Calculated properties

## CoB$_{2}$O$_{4}$ in C2/c
PBEsol+U results
remark: not the ground state
largest atomic spin magnetic moment: 2.692 μB

## PtTiSi in P6$_{3}$mc
DFT-HSE06 results
density of states N(E) averaged over approximately E$_{F}$ ± 0.4 eV: 0.252 states/eV per atom

## Ir$_{4}$Ru$_{5}$ (100) surface in I4/mmm, 8.0 Å film
DFT-r2SCAN results
average nearest-neighbor distance: 2.566 Å
slab thickness between the outermost nuclei: 6.531 Å
shortest interatomic distance d$_{min}$: 2.522 Å

## Sc$_{3}$Se in Pnma, La$_{Sc}$ center (14-fold site), 1 in 24
AM05 results
remark: doubtful: it includes the strain energy of another functional's geometry
substitutional energy: 0.3 eV

## SrO$_{2}$ (100) surface in Cmcm, 7.7 Å film
DFT (LDA) results
E$_{vac}$ − E$_{VBM}$: 3.9 eV

## YAgSnTe3 in P21/m
DFT (LDA) results
remark: doubtful: it includes the strain energy of another functional's geometry
heat of formation: -0.6 eV atom⁻¹

## SrRhIrGe2 in I-4m2, neutral Rh vacancy, 25-atom cell, from the pure elements
DFT-r2SCAN results
energy of formation: 1.7 eV

## ZnW$_{4}$Ta$_{5}$, (101)-oriented film, about 13 Å thick ({510} on the underlying cubic axes), with Nb for the outermost Ta
DFT-PBEsol results
workfunction: 4.0 eV

## BaAu11Zn in P-1, neutral N interstitial, 26-atom cell
AM05 results
density of states N(E) averaged over approximately E$_{F}$ ± 0.4 eV: 0.297 states/eV per atom

## VCaGe$_{3}$ (11-20) surface in P6$_{3}$/mmc, 6.1 Å film
DFT-PBEsol results
density of states N(E) averaged over approximately E$_{F}$ ± 0.2 eV: 0.752 states/eV per atom

## GaNi$_{4}$Ta in C2/m
HISS results
calculated bandgap energy: 0.0 eV

## MoV in Pm-3m
vdW-DF3-opt2 results
heat of formation: -0.1 eV atom⁻¹

## CaZnIn5 in P4/mmm, Au substituting for Zn, 1 in 4
r2SCAN+D3(BJ) results
density of states N(E) averaged over approximately E$_{F}$ ± 0.4 eV: 0.392 states/eV per atom

## Mg4NiAu2 in R-3m
DFT-PBEsol results
compression modulus: 77 GPa

## SnHf$_{5}$Sb$_{2}$ in C2/c, Al$_{Sn}$ center, 1 in 4
PET-MAD-S 1.6 (machine-learned potential) results
substitutional energy: -0.6 eV

## AlZn$_{3}$Ca$_{2}$ in P6$_{3}$/mmc
PET-OMat-S (machine-learned potential) results
mean atomic volume: 20 Å3/atom

## Sn$_{7}$Au$_{2}$Ni$_{4}$ (001) surface in C2/m, 8.2 Å film
DFT-HSE06 results
density of states N(E) averaged over approximately E$_{F}$ ± 0.2 eV: 0.480 states/eV per atom

## RhBa$_{6}$Sb$_{2}$ in P31m, N$_{i}^{×}$ center, 27-atom cell
DFT-r2SCAN results
density of states N(E) averaged over approximately E$_{F}$ ± 0.4 eV: 0.718 states/eV per atom

## BiTa$_{10}$Sb in C2/m
DFT-PBEsol results
density of states N(E) averaged over approximately E$_{F}$ ± 0.4 eV: 0.707 states/eV per atom
maximum zone-centre vibrational frequency of the computational cell: 199.2 cm^-1

## CaSn2Te3 in Immm, (001) surface, 13.4 Å film
r2SCAN+SOC results
E$_{vac}$ − E$_{CBM}$: 4.5 eV

## In$_{2}$KCsO$_{2}$ in P1
DFT-HSE06 results
a-axis length: 13.93 Å
cell length b: 3.576 Å
lattice constant c: 6.543 Å
density: 4.576 g/cc
average nearest-neighbor distance: 2.439 Å
avg. distance from K to its 3 NNs: 2.937 Å

## SrMg2Au4Al in R-3m
DFT-PBEsol results
lowest zone-center optical phonon frequency (negative if imaginary): 46.29 cm^-1

## Cr$_{8}$V (100) surface in I4/mmm, 17.0 Å film
DFT (LDA) results
remark: doubtful: a missing or small moment may come from starting with too little spin, or none
workfunction: 4.1 eV

## AuV$_{2}$S$_{4}$ in Imm2
WC results
calculated bandgap energy: 0.0 eV